{"compound": "orthorhombic magnesium platinum antimonide (Mg5Pt6Sb)", "space_group": "Immm, orthorhombic", "method": "r2SCAN", "plasma energy [eV]": 5.06, "RMS Fermi velocity [×10⁵ m/s]": 7.87, "product of resistivity and mean free path [×10⁻¹⁶ Ω m²]": 16.3, "minimum plasma frequency [eV]": 3.60, "plasma frequency along the direction where it is highest [eV]": 6.50, "product of bulk resistivity and mean free path (ρ0λ) along the optimal axis [×10⁻¹⁶ Ω m²]": 9.71}
{"compound": "Ca2ZnBiN", "space_group": "P4/mmm", "method": "r2SCAN", "plasma energy [eV]": 2.26, "RMS Fermi velocity [×10⁵ m/s]": 6.04, "product of resistivity and mean free path [×10⁻¹⁶ Ω m²]": 63.1, "minimum plasma frequency [eV]": 1.64, "plasma frequency along the direction where it is highest [eV]": 3.14, "product of bulk resistivity and mean free path (ρ0λ) along the optimal axis [×10⁻¹⁶ Ω m²]": 33.9}
{"compound": "Ti4V2Al3C3", "space_group": "C2/c", "method": "r2SCAN", "plasma energy [eV]": 2.56, "RMS Fermi velocity [×10⁵ m/s]": 2.71, "product of resistivity and mean free path [×10⁻¹⁶ Ω m²]": 22.6, "minimum plasma frequency [eV]": 2.38, "plasma frequency along the direction where it is highest [eV]": 2.68, "product of bulk resistivity and mean free path (ρ0λ) along the optimal axis [×10⁻¹⁶ Ω m²]": 22.2}
{"compound": "orthorhombic sodium manganese arsenide (Na3MnAs2)", "space_group": "Ibam, orthorhombic", "method": "r2SCAN", "plasma energy [eV]": 1.37, "RMS Fermi velocity [×10⁵ m/s]": 2.77, "product of resistivity and mean free path [×10⁻¹⁶ Ω m²]": 80.7, "minimum plasma frequency [eV]": 1.09, "plasma frequency along the direction where it is highest [eV]": 1.81, "product of bulk resistivity and mean free path (ρ0λ) along the optimal axis [×10⁻¹⁶ Ω m²]": 46.5}
{"compound": "monoclinic thallium silver fluoride (TlAg2F6)", "space_group": "P21/c, monoclinic", "method": "r2SCAN", "plasma energy [eV]": 0.68, "RMS Fermi velocity [×10⁵ m/s]": 1.14, "product of resistivity and mean free path [×10⁻¹⁶ Ω m²]": 127, "minimum plasma frequency [eV]": 0.27, "plasma frequency along the direction where it is highest [eV]": 0.95, "product of bulk resistivity and mean free path (ρ0λ) along the optimal axis [×10⁻¹⁶ Ω m²]": 66.8}
{"compound": "monoclinic palladium bismuth arsenide (Pd4BiAs)", "space_group": "P21/m, monoclinic", "method": "r2SCAN", "plasma energy [eV]": 3.64, "RMS Fermi velocity [×10⁵ m/s]": 4.37, "product of resistivity and mean free path [×10⁻¹⁶ Ω m²]": 17.7, "minimum plasma frequency [eV]": 3.45, "plasma frequency along the direction where it is highest [eV]": 3.90, "product of bulk resistivity and mean free path (ρ0λ) along the optimal axis [×10⁻¹⁶ Ω m²]": 15.8}
{"compound": "rhombohedral Ba-Sr-Zn compound BaSr3Zn3", "space_group": "R-3m, rhombohedral", "method": "r2SCAN", "plasma energy [eV]": 1.83, "RMS Fermi velocity [×10⁵ m/s]": 2.52, "product of resistivity and mean free path [×10⁻¹⁶ Ω m²]": 40.8, "minimum plasma frequency [eV]": 1.76, "plasma frequency along the direction where it is highest [eV]": 1.87, "product of bulk resistivity and mean free path (ρ0λ) along the optimal axis [×10⁻¹⁶ Ω m²]": 39.1}
{"compound": "tetragonal calcium manganese copper germanide (Ca2Mn3CuGe4)", "space_group": "P-4m2, tetragonal", "method": "r2SCAN", "plasma energy [eV]": 2.43, "RMS Fermi velocity [×10⁵ m/s]": 4.12, "product of resistivity and mean free path [×10⁻¹⁶ Ω m²]": 40.0, "minimum plasma frequency [eV]": 1.30, "plasma frequency along the direction where it is highest [eV]": 2.83, "product of bulk resistivity and mean free path (ρ0λ) along the optimal axis [×10⁻¹⁶ Ω m²]": 30.6}
{"compound": "Na3MnV2Se6", "space_group": "C2/m", "method": "r2SCAN", "plasma energy [eV]": 0.54, "RMS Fermi velocity [×10⁵ m/s]": 1.07, "product of resistivity and mean free path [×10⁻¹⁶ Ω m²]": 197, "minimum plasma frequency [eV]": 0.43, "plasma frequency along the direction where it is highest [eV]": 0.70, "product of bulk resistivity and mean free path (ρ0λ) along the optimal axis [×10⁻¹⁶ Ω m²]": 123}
{"compound": "trigonal calcium platinum zinc silicide (CaPt2ZnSi2)", "space_group": "P-3m1, trigonal", "method": "r2SCAN", "plasma energy [eV]": 6.40, "RMS Fermi velocity [×10⁵ m/s]": 9.96, "product of resistivity and mean free path [×10⁻¹⁶ Ω m²]": 12.4, "minimum plasma frequency [eV]": 2.04, "plasma frequency along the direction where it is highest [eV]": 7.70, "product of bulk resistivity and mean free path (ρ0λ) along the optimal axis [×10⁻¹⁶ Ω m²]": 8.67}
{"compound": "rhombohedral Ti-Ni compound Ti3Ni4", "space_group": "R-3, rhombohedral", "method": "r2SCAN", "plasma energy [eV]": 2.51, "RMS Fermi velocity [×10⁵ m/s]": 2.10, "product of resistivity and mean free path [×10⁻¹⁶ Ω m²]": 17.5, "minimum plasma frequency [eV]": 2.26, "plasma frequency along the direction where it is highest [eV]": 2.95, "product of bulk resistivity and mean free path (ρ0λ) along the optimal axis [×10⁻¹⁶ Ω m²]": 13.3}
{"compound": "Zr3RuIr2", "space_group": "Cmmm", "method": "r2SCAN", "plasma energy [eV]": 5.68, "RMS Fermi velocity [×10⁵ m/s]": 5.63, "product of resistivity and mean free path [×10⁻¹⁶ Ω m²]": 9.31, "minimum plasma frequency [eV]": 4.55, "plasma frequency along the direction where it is highest [eV]": 7.02, "product of bulk resistivity and mean free path (ρ0λ) along the optimal axis [×10⁻¹⁶ Ω m²]": 5.90}
{"compound": "BaCu4Al8", "space_group": "I4/mmm", "method": "r2SCAN", "plasma energy [eV]": 4.57, "RMS Fermi velocity [×10⁵ m/s]": 7.27, "product of resistivity and mean free path [×10⁻¹⁶ Ω m²]": 18.2, "minimum plasma frequency [eV]": 4.52, "plasma frequency along the direction where it is highest [eV]": 4.66, "product of bulk resistivity and mean free path (ρ0λ) along the optimal axis [×10⁻¹⁶ Ω m²]": 17.7}
{"compound": "tetragonal Hf-Zr-Pd compound HfZr2Pd2", "space_group": "P4/mbm, tetragonal", "method": "r2SCAN", "plasma energy [eV]": 2.50, "RMS Fermi velocity [×10⁵ m/s]": 2.26, "product of resistivity and mean free path [×10⁻¹⁶ Ω m²]": 19.2, "minimum plasma frequency [eV]": 2.27, "plasma frequency along the direction where it is highest [eV]": 2.90, "product of bulk resistivity and mean free path (ρ0λ) along the optimal axis [×10⁻¹⁶ Ω m²]": 14.5}
{"compound": "Ta2Ni2Ga", "space_group": "Cmmm", "method": "r2SCAN", "plasma energy [eV]": 4.60, "RMS Fermi velocity [×10⁵ m/s]": 4.47, "product of resistivity and mean free path [×10⁻¹⁶ Ω m²]": 10.8, "minimum plasma frequency [eV]": 3.01, "plasma frequency along the direction where it is highest [eV]": 5.83, "product of bulk resistivity and mean free path (ρ0λ) along the optimal axis [×10⁻¹⁶ Ω m²]": 7.02}
{"compound": "triclinic potassium calcium copper chloride (KCaCu2Cl6)", "space_group": "P-1, triclinic", "method": "r2SCAN+U+rVV10", "plasma energy [eV]": 0.48, "RMS Fermi velocity [×10⁵ m/s]": 0.55, "product of resistivity and mean free path [×10⁻¹⁶ Ω m²]": 126, "minimum plasma frequency [eV]": 0.20, "plasma frequency along the direction where it is highest [eV]": 0.63, "product of bulk resistivity and mean free path (ρ0λ) along the optimal axis [×10⁻¹⁶ Ω m²]": 76.1}
{"compound": "hexagonal rubidium tantalum telluride (RbTaTe3)", "space_group": "P63/mmc, hexagonal", "method": "r2SCAN+rVV10", "plasma energy [eV]": 1.34, "RMS Fermi velocity [×10⁵ m/s]": 2.50, "product of resistivity and mean free path [×10⁻¹⁶ Ω m²]": 76.0, "minimum plasma frequency [eV]": 1.28, "plasma frequency along the direction where it is highest [eV]": 1.37, "product of bulk resistivity and mean free path (ρ0λ) along the optimal axis [×10⁻¹⁶ Ω m²]": 74.5}
{"compound": "orthorhombic zirconium indium silicide (Zr5In2Si2)", "space_group": "Cmce, orthorhombic", "method": "r2SCAN", "plasma energy [eV]": 2.27, "RMS Fermi velocity [×10⁵ m/s]": 2.73, "product of resistivity and mean free path [×10⁻¹⁶ Ω m²]": 28.3, "minimum plasma frequency [eV]": 1.47, "plasma frequency along the direction where it is highest [eV]": 2.59, "product of bulk resistivity and mean free path (ρ0λ) along the optimal axis [×10⁻¹⁶ Ω m²]": 22.6}
{"compound": "Ca5Al2Bi6", "space_group": "Pbam", "method": "r2SCAN+rVV10", "plasma energy [eV]": 1.73, "RMS Fermi velocity [×10⁵ m/s]": 4.37, "product of resistivity and mean free path [×10⁻¹⁶ Ω m²]": 76.9, "minimum plasma frequency [eV]": 0.92, "plasma frequency along the direction where it is highest [eV]": 2.16, "product of bulk resistivity and mean free path (ρ0λ) along the optimal axis [×10⁻¹⁶ Ω m²]": 57.0}
{"compound": "tetragonal V-Rh-Pt compound V2RhPt", "space_group": "P4/mmm, tetragonal", "method": "r2SCAN", "plasma energy [eV]": 5.65, "RMS Fermi velocity [×10⁵ m/s]": 4.69, "product of resistivity and mean free path [×10⁻¹⁶ Ω m²]": 8.37, "minimum plasma frequency [eV]": 5.16, "plasma frequency along the direction where it is highest [eV]": 6.53, "product of bulk resistivity and mean free path (ρ0λ) along the optimal axis [×10⁻¹⁶ Ω m²]": 6.45}
{"compound": "cubic Ce-V-Al compound CeV2Al20", "space_group": "Fd-3m, cubic", "method": "r2SCAN", "plasma energy [eV]": 2.73, "RMS Fermi velocity [×10⁵ m/s]": 3.45, "product of resistivity and mean free path [×10⁻¹⁶ Ω m²]": 25.6}
{"compound": "tetragonal CaRhAsF", "space_group": "P4/nmm, tetragonal", "method": "r2SCAN", "plasma energy [eV]": 3.22, "RMS Fermi velocity [×10⁵ m/s]": 3.87, "product of resistivity and mean free path [×10⁻¹⁶ Ω m²]": 20.5, "minimum plasma frequency [eV]": 0.24, "plasma frequency along the direction where it is highest [eV]": 3.94, "product of bulk resistivity and mean free path (ρ0λ) along the optimal axis [×10⁻¹⁶ Ω m²]": 13.7}
{"compound": "Ni6InSb", "space_group": "Pmm2", "method": "r2SCAN", "plasma energy [eV]": 4.13, "RMS Fermi velocity [×10⁵ m/s]": 3.71, "product of resistivity and mean free path [×10⁻¹⁶ Ω m²]": 11.1, "minimum plasma frequency [eV]": 3.59, "plasma frequency along the direction where it is highest [eV]": 4.51, "product of bulk resistivity and mean free path (ρ0λ) along the optimal axis [×10⁻¹⁶ Ω m²]": 9.24}
{"compound": "RhCuZn6", "space_group": "Pmm2", "method": "r2SCAN", "plasma energy [eV]": 6.30, "RMS Fermi velocity [×10⁵ m/s]": 8.66, "product of resistivity and mean free path [×10⁻¹⁶ Ω m²]": 11.3, "minimum plasma frequency [eV]": 4.78, "plasma frequency along the direction where it is highest [eV]": 7.95, "product of bulk resistivity and mean free path (ρ0λ) along the optimal axis [×10⁻¹⁶ Ω m²]": 7.47}
{"compound": "monoclinic Ag-Ga-Al compound Ag5GaAl6", "space_group": "C2/m, monoclinic", "method": "r2SCAN", "plasma energy [eV]": 6.55, "RMS Fermi velocity [×10⁵ m/s]": 9.60, "product of resistivity and mean free path [×10⁻¹⁶ Ω m²]": 11.7, "minimum plasma frequency [eV]": 5.59, "plasma frequency along the direction where it is highest [eV]": 7.07, "product of bulk resistivity and mean free path (ρ0λ) along the optimal axis [×10⁻¹⁶ Ω m²]": 10.2}
{"compound": "orthorhombic bismuth rhenium oxide (Bi2ReO6)", "space_group": "Aea2, orthorhombic", "method": "r2SCAN", "plasma energy [eV]": 2.28, "RMS Fermi velocity [×10⁵ m/s]": 2.99, "product of resistivity and mean free path [×10⁻¹⁶ Ω m²]": 38.4, "minimum plasma frequency [eV]": 0.37, "plasma frequency along the direction where it is highest [eV]": 2.82, "product of bulk resistivity and mean free path (ρ0λ) along the optimal axis [×10⁻¹⁶ Ω m²]": 24.8}
{"compound": "rhombohedral potassium plutonium zirconium selenide (K4Pu3ZrSe8)", "space_group": "R-3m, rhombohedral", "method": "r2SCAN+rVV10", "plasma energy [eV]": 0.65, "RMS Fermi velocity [×10⁵ m/s]": 0.89, "product of resistivity and mean free path [×10⁻¹⁶ Ω m²]": 133, "minimum plasma frequency [eV]": 0.38, "plasma frequency along the direction where it is highest [eV]": 0.74, "product of bulk resistivity and mean free path (ρ0λ) along the optimal axis [×10⁻¹⁶ Ω m²]": 100}
{"compound": "orthorhombic lanthanum rhodium germanide (La3Rh2Ge7)", "space_group": "Cmmm, orthorhombic", "method": "r2SCAN", "plasma energy [eV]": 3.72, "RMS Fermi velocity [×10⁵ m/s]": 4.75, "product of resistivity and mean free path [×10⁻¹⁶ Ω m²]": 18.1, "minimum plasma frequency [eV]": 2.42, "plasma frequency along the direction where it is highest [eV]": 4.44, "product of bulk resistivity and mean free path (ρ0λ) along the optimal axis [×10⁻¹⁶ Ω m²]": 13.0}
{"compound": "monoclinic La-Ni-Pd compound La4Ni2Pd", "space_group": "Cc, monoclinic", "method": "r2SCAN", "plasma energy [eV]": 1.53, "RMS Fermi velocity [×10⁵ m/s]": 1.77, "product of resistivity and mean free path [×10⁻¹⁶ Ω m²]": 41.1, "minimum plasma frequency [eV]": 1.28, "plasma frequency along the direction where it is highest [eV]": 1.75, "product of bulk resistivity and mean free path (ρ0λ) along the optimal axis [×10⁻¹⁶ Ω m²]": 33.2}
{"compound": "Sc2Rh5InSi2", "space_group": "P4/mbm", "method": "r2SCAN", "plasma energy [eV]": 3.36, "RMS Fermi velocity [×10⁵ m/s]": 4.21, "product of resistivity and mean free path [×10⁻¹⁶ Ω m²]": 21.3, "minimum plasma frequency [eV]": 1.52, "plasma frequency along the direction where it is highest [eV]": 5.41, "product of bulk resistivity and mean free path (ρ0λ) along the optimal axis [×10⁻¹⁶ Ω m²]": 8.69}
{"compound": "orthorhombic Ta-V-Mo compound TaVMo14", "space_group": "Cmmm, orthorhombic", "method": "r2SCAN", "plasma energy [eV]": 7.46, "RMS Fermi velocity [×10⁵ m/s]": 8.15, "product of resistivity and mean free path [×10⁻¹⁶ Ω m²]": 7.63, "minimum plasma frequency [eV]": 7.14, "plasma frequency along the direction where it is highest [eV]": 7.62, "product of bulk resistivity and mean free path (ρ0λ) along the optimal axis [×10⁻¹⁶ Ω m²]": 7.34}
{"compound": "rhombohedral Ca-Ni-In compound Ca2Ni16In", "space_group": "R3m, rhombohedral", "method": "r2SCAN", "plasma energy [eV]": 3.09, "RMS Fermi velocity [×10⁵ m/s]": 2.08, "product of resistivity and mean free path [×10⁻¹⁶ Ω m²]": 16.1, "minimum plasma frequency [eV]": 2.89, "plasma frequency along the direction where it is highest [eV]": 3.18, "product of bulk resistivity and mean free path (ρ0λ) along the optimal axis [×10⁻¹⁶ Ω m²]": 15.8}